Computed values

monoclinic Tb2Fe14Ga3C2 (C2/m) was studied in GGA-PBE, where its energy of formation equals -0.14 eV per atom.
NaCuV2O6 (C2/c) was studied in PBE+U, where its energy of formation equals -2.11 eV per atom.
trigonal SnReSSe3 (P3m1) was studied in LDA (remark: doubtful: it includes the strain energy of another functional's geometry), where its energy of formation equals -0.10 eV per atom.
Within LAK, orthorhombic RhAgCuIn (Pmmm) (remark: doubtful: it includes the strain energy of another functional's geometry) is found to have an energy of formation of -0.07 eV per atom.
orthorhombic Cu2ScGaO4 (Imm2) was studied in LDA (remark: doubtful: it includes the strain energy of another functional's geometry), where its energy of formation equals -2.11 eV per atom.
W2Mn3As4 (P63/mmc) was studied in GGA-PBE, where its energy of formation equals 0.07 eV per atom.
hexagonal NbAl (P-6m2) was studied in GGA-PBEsol, where its energy of formation equals -0.18 eV per atom.
Within rVV10, WRe3O12 (Pmm2) is found to have an energy of formation of -1.76 eV per atom.